formula; space group; case; functional; remark; result
Fe5Co2Ni; R3m; Mn dopant on a Fe site (site 2 of 5), substitution level 1/20; DFT-PBEsol; -; "density of states N(E) averaged over approximately EF ± 0.4 eV 1.067 states/eV per atom; degree of spin polarisation around EF -40.92 %; total magnetization of the cell 68.01 μB; maximum site-projected spin moment 2.895 μB"
BaRh6Si4; P-6m2; Sn dopant on a Si site (9-fold site), Sn doping level: 25%; TM; -; density of states N(E) averaged over approximately EF ± 0.4 eV 0.390 states/eV per atom
Zr2Ir6B; Fm-3m; -; DFT (LDA); -; density of states N(E) averaged over approximately EF ± 0.4 eV 0.396 states/eV per atom
W2Ag2CuAl3; P4mm; vanadium dopant on a W site (next to 4 Ag, 4 Al and 4 Cu), substitution level 1/8; DFT (LDA); -; "density of states N(E) averaged over approximately EF ± 0.4 eV 0.623 states/eV per atom; degree of spin polarisation around EF 0.73 %; total magnetization of the cell 2.085 μB; maximum site-projected spin moment 2.023 μB"
Fe3Co2Ni3; P3m1; Mn dopant on a Fe site (site 1 of 3), Mn doping level: 16.7%; SOGGA; -; "density of states N(E) averaged over approximately EF ± 0.4 eV 1.251 states/eV per atom; degree of spin polarisation around EF -24.29 %; total magnetization of the cell 20.09 μB; maximum site-projected spin moment 2.338 μB"
NiCuSn4; P4/mmm; In dopant on a Sn site, substitution level 1/16; hybrid DFT (HSE06); -; density of states N(E) averaged over approximately EF ± 0.4 eV 0.322 states/eV per atom
Sc3FeSi3; C2/m; Hf dopant on a Sc site (10-fold site), substitution level 1/18; HISS; -; density of states N(E) averaged over approximately EF ± 0.4 eV 0.369 states/eV per atom
La2RhPt3Si4; P-4m2; -; DFT-PBEsol; doubtful: the average over energy may be far from the value at the Fermi level itself, and can even change the other way; density of states N(E) averaged over approximately EF ± 0.4 eV 0.518 states/eV per atom
CaPd3Si2; Imm2; Y dopant on a Ca site (site 2 of 2), substitution level 1/6; TM; -; density of states N(E) averaged over approximately EF ± 0.4 eV 0.394 states/eV per atom
Ta3B2; P4/mbm; Ir substituting for Ta (6-fold site), 1 in 18; DFT-PBEsol; -; density of states N(E) averaged over approximately EF ± 0.4 eV 0.289 states/eV per atom
Ta2NbV2N5; P3m1; Mo dopant on a vanadium site (site 1 of 2), substitution level 1/8; DFT-PBEsol; -; density of states N(E) averaged over approximately EF ± 0.4 eV 0.125 states/eV per atom
Ag4Sc4Cd3InAl4; Immm; -; r2SCAN-L; -; density of states N(E) averaged over approximately EF ± 0.4 eV 0.660 states/eV per atom
Ca3Cu2Ni2As4; P-3m1; Ti dopant on a Ca site (next to 6 As and 6 Cu), substitution level 1/9; DFT (r2SCAN); -; "density of states N(E) averaged over approximately EF ± 0.4 eV 0.418 states/eV per atom; degree of spin polarisation around EF 15.26 %; total magnetization of the cell 1.209 μB; maximum site-projected spin moment 1.314 μB"
luzonite Cu3AsS4; -; Hg dopant on a Cu site (site 1 of 2), substitution level 1/15; mBEEF; -; density of states N(E) averaged over approximately EF ± 0.4 eV 0.218 states/eV per atom
Cu5AlP; P4/mmm; Te dopant on a P site, substitution level 1/4; DFT (LDA); -; density of states N(E) averaged over approximately EF ± 0.4 eV 0.319 states/eV per atom
SrAgAl6; P4/mmm; -; DFT-PBEsol; -; density of states N(E) averaged over approximately EF ± 0.4 eV 0.267 states/eV per atom